{"formula": "Sr2TaNbN2O4", "sg": "I4, tetragonal", "xc": "hybrid DFT (HSE06)", "density [g/cm³]": 6.782, "mean distance to the nearest neighbour [Å]": 2.049, "lattice constant a [Å]": 5.571, "lattice constant c [Å]": 8.537, "mean distance from Nb to its 5 nearest neighbours [Å]": 1.982, "mean distance from Ta to its 5 nearest neighbours [Å]": 1.980}